DFT results

DFT (LDA) run on Zn₂Ge₂P₂SbAs (P1, triclinic) (remark: doubtful: it includes the strain energy of another functional's geometry) finished: enthalpy of mixing ΔH_mix from the Cc end members ZnGePAs and ZnGePSb = 11.35 meV per atom